DFT results

Within GGA-PBEsol, interstitial N at the 1/2⟨111⟩ 71° mixed dislocation in molybdenum (Mo) [#229] (dislocation with b = 1/2⟨111⟩ lying along ⟨111⟩ in the (110) slip plane, defect–image distance 8.1 Å along the line) (remark: the same calculation in r2SCAN missed its lab check in other metals) is found to have a binding energy to the dislocation (positive = attractive) of 1.51 eV.
Al on Si's site at the C core of the basal 30° Shockley partial in carborundum (SiC) [#186] (4H polytype, Burgers vector 1/3⟨1-100⟩, line along ⟨11-20⟩, glide plane (0001), core structure: glide set, with its core atoms paired along the line, one defect per 12.3 Å of line) was studied in r²SCAN (remark: this method missed its lab check in Si), where its defect–dislocation binding energy at EF = EV + 0.44 eV, positive for attraction equals 0.37 eV and its defect–dislocation binding energy at EF = EV + 1.85 eV, positive for attraction equals 0.37 eV.
Interstitial Cu at the perfect 60° dislocation in Si [Fd-3m] (Burgers vector 1/2⟨110⟩, line along ⟨110⟩, glide plane (111), core structure: glide set, with a 5/7 ring and its core atoms paired along the line, one defect per 15.4 Å of line) was studied in HSE06 on r²SCAN geometries (remark: the same calculation in r2SCAN missed its lab check), where its segregation energy to the dislocation for charge state +1, sign chosen so that positive means attraction equals 0.43 eV.
Within HSE06 on r²SCAN geometries, In on Al's site at the threading mixed (a+c) dislocation in aluminium nitride (AlN) [#186] (1/3⟨11-23⟩(1-100) slip system, dislocation line along [0001], lowest-energy core configuration found, 1 defect per 10.0 Å of dislocation length) (remark: the same calculation in r2SCAN missed its lab check in Si; may not be converged with the cell's size) is found to have a segregation energy to the dislocation for charge state 0, sign chosen so that positive means attraction of 1.47 eV.
Within r²SCAN, P on Ge's site at the 30° Shockley partial in germanium (Ge) [#227] (Burgers vector 1/6⟨112⟩, line along ⟨110⟩, glide plane (111), core structure: glide set, with its core atoms paired along the line, one defect per 16.1 Å of line) (remark: this method missed its lab check in Si) is found to have a defect–dislocation binding energy at EF = EV + 0.09 eV, positive for attraction of 0.28 eV and a defect–dislocation binding energy at EF = EV + 0.23 eV, positive for attraction of 0.28 eV.
Within r²SCAN on PBEsol geometries, Ti on Ir's site at the 1/2⟨110⟩ edge dislocation in iridium (Ir) [#225] (dislocation with b = 1/2⟨110⟩ lying along ⟨112⟩ in the (111) slip plane, defect–image distance 9.4 Å along the line) (remark: this method missed its lab check in other metals) is found to have a binding energy to the dislocation (positive = attractive) of 0.54 eV.
Os on Ti's site at the prismatic ⟨a⟩ edge dislocation in Ti [P63/mmc] (Burgers vector 1/3⟨11-20⟩, line along [0001], glide plane (1-100), one defect per 9.2 Å of line) was studied in RPBE on PBEsol geometries (remark: the same calculation in r2SCAN missed its lab check in other metals), where its binding energy to the dislocation (positive = attractive) equals 1.05 eV.
Ag on Cu's site at the 1/2⟨110⟩ 60° dislocation in copper (Cu) [#225] (dislocation with b = 1/2⟨110⟩ lying along ⟨110⟩ in the (111) slip plane, defect–image distance 7.6 Å along the line) was studied in GGA-PBEsol (remark: the same calculation in r2SCAN missed its lab check), where its binding energy to the dislocation (positive = attractive) equals 0.28 eV.
The N vacancy at the threading mixed (a+c) dislocation in gallium mononitride (GaN) [#186] (1/3⟨11-23⟩(1-100) slip system, dislocation line along [0001], lowest-energy core configuration found, 1 defect per 10.4 Å of dislocation length) was studied in HSE06 on r²SCAN geometries (remark: the same calculation in r2SCAN missed its lab check in Si; may not be converged with the cell's size; the clean core glided as it trapped holes), where its defect–dislocation binding energy at EF = EV + 1 eV, positive for attraction equals 2.90 eV and its defect–dislocation binding energy at EF = EV + 2.79 eV, positive for attraction equals 3.43 eV.
Cu on Ga's site at the Ga core of the 30° Shockley partial in gallium monoarsenide (GaAs) [#216] (Burgers vector 1/6⟨112⟩, line along ⟨110⟩, glide plane (111), core structure: glide set, with its core atoms paired along the line, one defect per 16.0 Å of line) was studied in HSE06 on r²SCAN geometries (remark: the same calculation in r2SCAN missed its lab check in Si), where its defect–dislocation binding energy at EF = EV + 0.42 eV, positive for attraction equals 1.38 eV and its defect–dislocation binding energy at EF = EV + 1.27 eV, positive for attraction equals -0.03 eV.
Within RPBE on PBEsol geometries, Mn on Rh's site at the 1/2⟨110⟩ edge dislocation in elemental rhodium (Rh) [#225] (dislocation with b = 1/2⟨110⟩ lying along ⟨112⟩ in the (111) slip plane, defect–image distance 9.3 Å along the line) (remark: the same calculation in r2SCAN missed its lab check in other metals) is found to have a binding energy to the dislocation (positive = attractive) of 0.15 eV.
Mn on Ru's site at the prismatic ⟨a⟩ edge dislocation in elemental ruthenium (Ru) [#194] (b = 1/3⟨11-20⟩, line direction [0001], slip plane (1-100), one defect per 8.5 Å of dislocation line) was studied in GGA-PBEsol (remark: the same calculation in r2SCAN missed its lab check in other metals), where its binding energy to the dislocation (positive = attractive) equals 0.55 eV.